the gas-phase dissociative electron attachment e⁻ + ScH(NHMe)2 → ScH(NHMe) + NHMe⁻ was studied in r²SCAN-D4//ωB97X-D3(BJ) (remark: not checked against measurements), where its thermodynamic threshold energy at 0 K equals 3.67 eV.
the gas-phase dissociative electron attachment e⁻ + MoCp(OMe) → Mo(OMe) + Cp⁻ was studied in B2GP-PLYP-D3(BJ)//ωB97X-D3(BJ) (remark: not checked against measurements), where its thermodynamic threshold energy at 0 K equals 2.64 eV.
Within CCSD(T)//ωB97X-D3(BJ), the gas-phase electron-impact dissociative ionization e + HfCl₂(OH)₂ → HfCl₂(OH)⁺ + OH + 2e (remark: not checked against measurements) is found to have a thermodynamic threshold energy at 0 K of 13.13 eV.
Within PBE0-D3(BJ)//ωB97X-D3(BJ), the gas-phase dissociative ionization e⁻ + B(NMe2)2 → B(NMe2) + NMe2⁺ + 2 e⁻ (remark: not checked against measurements; a ground state's spin is unsure; the ion is taken intact, though it has a lower isomer) is found to have a thermodynamic threshold energy at 0 K of 12.15 eV.
the gas-phase dissociative electron attachment e⁻ + Si(vinyl)F → SiF⁻ + C2H3 was studied in r²SCAN-D4//ωB97X-D3(BJ) (remark: not checked against measurements), where its thermodynamic threshold energy at 0 K equals 2.41 eV.
Within PBE0-D3(BJ)//ωB97X-D3(BJ), the gas-phase dissociative ionization e⁻ + InMe3(NHMe2) → InMe3⁺ + HNMe2 + 2 e⁻ (remark: not checked against measurements) is found to have a thermodynamic threshold energy at 0 K of 8.66 eV.
the gas-phase DI channel e⁻ + AuCl(C₂H₄) → 2e⁻ + Au(C₂H₄)⁺ + Cl was studied in B2GP-PLYP-D3(BJ)//ωB97X-D3(BJ) (remark: not checked against measurements), where its thermodynamic threshold energy at 0 K equals 11.24 eV.
the gas-phase ion-pair formation e⁻ + Zn(NEt2)2 → Zn(NEt2)⁻ + NEt2⁺ (rearranged) + e⁻ was studied in r²SCAN-D4//ωB97X-D3(BJ) (remark: not checked against measurements), where its thermodynamic threshold energy at 0 K equals 6.93 eV.
Within PBE0-D3(BJ)//ωB97X-D3(BJ), the gas-phase dissociative electron attachment e⁻ + Y(MeCp)3 → Y(MeCp)2⁻ + MeCp (remark: not checked against measurements) is found to have a thermodynamic threshold energy at 0 K of 3.52 eV.
the gas-phase dissociative ionization e⁻ + Hacnac → acnac + H⁺ + 2 e⁻ (parent molecule: 4-methylamino-3-penten-2-one, acnac: the neutral radical of the 4-methylamino-3-penten-2-onato ligand) was studied in r²SCAN-D4//ωB97X-D3(BJ), where its thermodynamic threshold energy at 0 K equals 17.56 eV.
the gas-phase dissociative electron attachment e⁻ + Co(CO)(NO)(NCMe) → Co(NO)(NCMe)⁻ + CO (NCMe: acetonitrile) was studied in r²SCAN-D4//ωB97X-D3(BJ) (remark: not checked against measurements), where its thermodynamic threshold energy at 0 K equals 0.66 eV.
Within CCSD(T)//ωB97X-D3(BJ), the gas-phase DI channel e⁻ + MoCl₃I → 2e⁻ + MoCl₃⁺ + I (remark: not checked against measurements; some of this molecule's thresholds have a large triples correction) is found to have a thermodynamic threshold energy at 0 K of 11.06 eV.
Within r²SCAN-D4//ωB97X-D3(BJ), the gas-phase ion-pair formation e⁻ + Mo(iPr)F5 → MoF5⁻ + iPr⁺ + e⁻ (remark: not checked against measurements) is found to have a thermodynamic threshold energy at 0 K of 5.75 eV.
Within CCSD(T)//ωB97X-D3(BJ), the gas-phase reaction e + RhClBr₂ → RhClBr + Br⁺ + 2e (remark: not checked against measurements; a ground state's spin is unsure) is found to have a thermodynamic threshold energy at 0 K of 13.44 eV.
Within PBE0-D3(BJ)//ωB97X-D3(BJ), the gas-phase ion-pair formation e⁻ + P2 → P⁺ + P⁻ + e⁻ (parent molecule: diphosphorus) (remark: not checked against measurements) is found to have a thermodynamic threshold energy at 0 K of 14.55 eV.
Within B2GP-PLYP-D3(BJ)//ωB97X-D3(BJ), the gas-phase DI channel e⁻ + CF₂BrI → 2e⁻ + CFBrI⁺ + F (remark: this method's mean absolute error is over its lab check's limit) is found to have a thermodynamic threshold energy at 0 K of 12.44 eV.